DFT results

## intermetallic Au2Ag8In(1 1 0) (space group No. 12), 7.9 Å film
PBEsol results
remark: doubtful
average DOS within approximately ±0.2 eV of the Fermi level: 0.347 states/eV per atom

## intermetallic Y5PdIn4 (space group No. 123)
r²SCAN results
average DOS within approximately ±0.2 eV of the Fermi level: 0.515 states/eV per atom

## Y3ScIr4 (space group P4/mmm), (110) surface, 6.9 Å film
HSE06 results
remark: doubtful
average DOS within approximately ±0.2 eV of the Fermi level: 0.387 states/eV per atom

## ScHfIrCo (space group F-43m), (110) surface, 9.0 Å film
r²SCAN results
average DOS within approximately ±0.2 eV of the Fermi level: 0.550 states/eV per atom
electron spin polarization in an energy window around EF: -6.91 %
largest local spin magnetic moment μ_spin: 1.484 μB

## zirconium copper telluride Zr6CuTe2 (space group No. 189), (10-10) facet, 6.6 Å film
r²SCAN results
average DOS within approximately ±0.2 eV of the Fermi level: 1.347 states/eV per atom

## intermetallic Mo2Pd3(1 1 0) (space group No. 139), 7.7 Å film
SCAN+rVV10 results
average DOS within approximately ±0.2 eV of the Fermi level: 0.869 states/eV per atom

## intermetallic Sc2NiAl (space group No. 123)
PBEsol results
average DOS within approximately ±0.2 eV of the Fermi level: 0.608 states/eV per atom
average electron speed at the Fermi level: 3.556 10⁵ m/s
Hill-averaged shear modulus GH: 43.12 GPa
Hill-averaged Young's modulus: 112.3 GPa
elastic tensor component C11: 146.1 GPa
elastic tensor component C12: 70.39 GPa

## epsilon-Fe3Ge(10-11), 9.0 Å film
WC results
average DOS within approximately ±0.2 eV of the Fermi level: 0.940 states/eV per atom
electron spin polarization in an energy window around EF: -13.47 %
largest local spin magnetic moment μ_spin: 2.340 μB

## intermetallic TaW2Mo, (010)-cut slab, about 11 Å thick (on the ordered crystal's own axes), with Nb for the outermost Mo
MS-PBEl results
average DOS within approximately ±0.2 eV of the Fermi level: 0.679 states/eV per atom

## Au3Ag2In (space group P-6m2)
vdW-DF3-opt1 results
average DOS within approximately ±0.2 eV of the Fermi level: 0.281 states/eV per atom

## 1T-palladium diselenide, ultrathin sheet, 3 layers
HSEsol results
average DOS within approximately ±0.2 eV of the Fermi level: 0.262 states/eV per atom

## intermetallic BaCaZn(1 1 0) (space group No. 12), 8.5 Å film
PBEsol results
average DOS within approximately ±0.2 eV of the Fermi level: 1.063 states/eV per atom

## intermetallic Mn3Ga2Al(1 0 0) (space group No. 65), 3.8 Å film
PBEsol results
average DOS within approximately ±0.2 eV of the Fermi level: 1.262 states/eV per atom
electron spin polarization in an energy window around EF: -57.95 %
largest local spin magnetic moment μ_spin: 3.124 μB

## La2ScZn (space group P4mm), (110) surface, 5.0 Å film
LDA results
average DOS within approximately ±0.2 eV of the Fermi level: 1.532 states/eV per atom

## Zr6CO2(10-10) (space group No. 162), 14.6 Å film
PBEsol results
average DOS within approximately ±0.2 eV of the Fermi level: 0.843 states/eV per atom

## intermetallic YCu3Ga2(10-10) (space group No. 194), 10.6 Å film
HISS results
average DOS within approximately ±0.2 eV of the Fermi level: 0.303 states/eV per atom

## scandium tantalum niobium carbide Sc3TaNb2C6 (space group No. 12), (0 1 0) facet, 4.8 Å film
vdW-DF2 results
average DOS within approximately ±0.2 eV of the Fermi level: 0.532 states/eV per atom

## Ti4GeSi(1 0 1) (space group No. 124), 7.7 Å film
HSE06 results
average DOS within approximately ±0.2 eV of the Fermi level: 0.491 states/eV per atom

## intermetallic ScNi2Zn(1 1 0) (space group No. 123), 8.8 Å film
PBEsol results
average DOS within approximately ±0.2 eV of the Fermi level: 0.471 states/eV per atom

## zirconium nickel boride ZrNi5B2 (space group No. 71), (0 1 0) facet, 15.2 Å film
r²SCAN+rVV10 results
average DOS within approximately ±0.2 eV of the Fermi level: 0.466 states/eV per atom

## Sc2ZrN3 (space group Immm), (001) surface, 19.1 Å film
MS-B86bl results
average DOS within approximately ±0.2 eV of the Fermi level: 0.232 states/eV per atom

## intermetallic Fe4Pd5(1 1 0) (space group No. 139), 11.3 Å film
r²SCAN results
average DOS within approximately ±0.2 eV of the Fermi level: 0.644 states/eV per atom
electron spin polarization in an energy window around EF: -58.77 %
largest local spin magnetic moment μ_spin: 3.448 μB

## Sc2SbS(11-20) (space group No. 166), 9.5 Å film
LDA results
average DOS within approximately ±0.2 eV of the Fermi level: 0.487 states/eV per atom

## Mn (manganese) (space group No. 194), (0001) facet, 9.9 Å film
LDA results
average DOS within approximately ±0.2 eV of the Fermi level: 1.096 states/eV per atom

## intermetallic CoNiCu4(11-20) (space group No. 156), 7.5 Å film
HSE06 results
average DOS within approximately ±0.2 eV of the Fermi level: 0.299 states/eV per atom
electron spin polarization in an energy window around EF: -1.69 %
largest local spin magnetic moment μ_spin: 2.278 μB

## CrPd4 (space group I4/m), (110) surface, 8.6 Å film
r²SCAN results
remark: not the ground state
average DOS within approximately ±0.2 eV of the Fermi level: 1.021 states/eV per atom
electron spin polarization in an energy window around EF: 65.85 %
largest local spin magnetic moment μ_spin: 3.444 μB

## intermetallic Sc2RhZn(1 1 0) (space group No. 225), 6.9 Å film
HSE06 results
average DOS within approximately ±0.2 eV of the Fermi level: 0.553 states/eV per atom

## GaAlAsSb(0 1 0) (space group No. 8), 10.6 Å film
PBEsol results
remark: doubtful
average DOS within approximately ±0.2 eV of the Fermi level: 0.387 states/eV per atom

## hafnium titanium nitride HfTiN (space group No. 156)
HSEsol results
average DOS within approximately ±0.2 eV of the Fermi level: 0.595 states/eV per atom
average electron speed at the Fermi level: 3.572 10⁵ m/s

## intermetallic Pt4AuCu (space group No. 123)
r²SCAN+SOC results
average DOS within approximately ±0.2 eV of the Fermi level: 0.988 states/eV per atom

## intermetallic Ca4Pt3(10-11) (space group No. 166), 8.3 Å film
PBEsol results
average DOS within approximately ±0.2 eV of the Fermi level: 0.548 states/eV per atom

## Pu2O3 (space group P-3m1)
r²SCAN results
remark: doubtful
average DOS within approximately ±0.2 eV of the Fermi level: 0.879 states/eV per atom
electron spin polarization in an energy window around EF: 100 %